Within r²SCAN, NbS (P-6m2) (-0.75% uniaxial strain along [1-100]) is found to have a lattice constant a of 3.284 Å, a lattice constant c of 3.319 Å, a density of 6.663 g/cm³, a mean distance to the nearest neighbour of 2.520 Å, a shortest distance from S to its first shell of neighbours of 2.520 Å and a longest distance from S to its first shell of neighbours of 2.525 Å. When unstrained NbS (WC type, P-6m2) is measured, a = 3.32, c = 3.23 Å (S-poor, in equilibrium with Nb, X-ray powder diffraction). monoclinic Si$_{2}$H$_{2}$Cl$_{4}$ (P2$_{1}$/c) (+1% uniaxial strain along [001]) was studied in r2SCAN+rVV10, where its lattice constant a equals 6.982 Å, its lattice constant b equals 6.435 Å, its lattice constant c equals 8.388 Å, its density equals 1.831 g/cm³, its mean distance to the nearest neighbour equals 1.763 Å and its shortest distance from H to its first shell of neighbours equals 1.475 Å.